DFT (LDA) run on hexagonal ordered Ta₀.₂Nb₀.₈P in P-6m2 finished: calculated band gap = 0.00 eV
revPBE run on CsKNO8Br in I-4m2 finished: calculated band gap = 0.00 eV
HSE06@PBE run on Al2AsSb in Cm, Cm order with 44% unlike pairs finished: calculated band gap = 1.28 eV
DFT (PBE) run on hexagonal AlNa₂BC₂ in P-6m2 finished: calculated band gap = 0.00 eV
PBE0@PBE run on cubic ZrO₂ finished: calculated band gap = 6.14 eV; vs expt.: band gap 5.8 eV (cubic fluorite, indirect)
HSE06@PBE run on trigonal InAgAsCl in P3m1, +2% biaxial strain in the (0001) plane, other dimensions held finished: calculated band gap = 0.89 eV
DFT (LDA) run on CuSn2SbBr8 in P4mm, on the lattice of CuSn2SbCl8 finished: calculated band gap = 0.00 eV
DFT (PBE) run on Li2AgAl3O6 in C2/m, -0.8% biaxial strain in the (001) plane finished: calculated band gap = 2.38 eV
DFT (r2SCAN) run on hexagonal WN in P6₃mc finished: calculated band gap = 0.00 eV
DFT (PBEsol) run on B1 LiCl finished: calculated band gap = 6.35 eV; vs expt.: band gap 9.4 eV (rock salt, mostly low-temperature values)
SCAN run on Nb2Se5 in Pmm2 finished: calculated band gap = 0.00 eV
SCAN run on Sn₃BaO₄, 2D slab, on the lattice of PbSn3O4 finished: calculated band gap = 2.09 eV
DFT (PBEsol) run on monoclinic MoNbTaSi₆ in P2, +2% uniaxial strain along [001] finished: calculated band gap = 0.00 eV
PW91 run on rhombohedral AlGaSc₂O₆ in R3, +2.25% shear strain between [0001] and [1-100] finished: calculated band gap = 4.42 eV
DFT (PBE) run on hexagonal NiCu in P-6m2, at 7.5 GPa finished: calculated band gap = 0.00 eV
RPBE run on tetragonal Ti₂LuLaO₆ in P4/mmm finished: calculated band gap = 0.00 eV
HSE06@PBE run on tetragonal MoMgPb₂O₆ in I4/m finished: calculated band gap = 2.99 eV
DFT (r2SCAN) run on tetragonal Ti₃La₂Na₂O₁₀ in I4/mmm, +4.5% biaxial strain in the (001) plane finished: calculated band gap = 2.29 eV; vs expt.: unstrained Ti3La2Na2O10 (I4/mmm): band gap 3.5 eV (powder)
GW (G0W0 from LDA) run on NaCl finished: calculated band gap = 7.98 eV; vs expt.: band gap 8.75 eV (rock salt, mostly low-temperature values)
rSCAN run on CdBr₂, 2D slab finished: calculated band gap = 3.92 eV
GW (G0W0 from PBE) run on tetragonal ordered Hf₀.₅Ti₀.₅O₂ in P4/nbm, started as P4/nbm finished: calculated band gap = 4.81 eV; vs expt.: Hf0.5Ti0.5O2 (orthorhombic, Pbcn): optical gap 3.42 eV (nanostructure, nanocrystalline sputtered film, allowed indirect transition, optical transmission)
GW (G0W0 from PBE) run on cubic diamond (C), +1.5% uniaxial strain along [001] finished: calculated band gap = 5.29 eV; vs expt.: unstrained C (diamond, Fd-3m): band gap 5.3 eV (298 K)
DFT (PBEsol) run on trigonal AlSc₂N₃ in P-3m1, P3m1 order with 17% unlike pairs (remark: doubtful: the gap is so narrow that the bands may be crossed or inverted) finished: calculated band gap = 0.11 eV
DFT (PBE) run on hexagonal CrMg₂B₆ in P6/mmm finished: calculated band gap = 0.00 eV
DFT (PBE) run on tetragonal Ir₂WTa in P4/mmm finished: calculated band gap = 0.00 eV
PBE0 run on trigonal ordered Mg₀.₇₅Zn₀.₂₅O in P3m1, -1.5% biaxial strain in the (11-20) plane finished: calculated band gap = 4.67 eV
DFT (r2SCAN) run on rhombohedral MoSi₇C₈ in R3m finished: calculated band gap = 0.00 eV
hybrid DFT (HSE06) run on cubic ZrPbCa₂O₆ in Fm-3m finished: calculated band gap = 4.53 eV
LAK run on rhombohedral Zr₅C₂O₃ in R-3m finished: calculated band gap = 0.00 eV
DFT (LDA) run on tetragonal NiPdFeMn in P4mm, +2.25% shear strain between [100] and [001] finished: calculated band gap = 0.00 eV
DFT (LDA) run on chalcopyrite ZnGeAs₂ in I-42d (remark: doubtful: the gap is so narrow that the bands may be crossed or inverted) finished: calculated band gap = 0.12 eV; vs expt.: band gap 1.15 eV (chalcopyrite, at Γ)
GW (G0W0 from PBE) run on orthorhombic CuAgO in Cmme finished: calculated band gap = 0.95 eV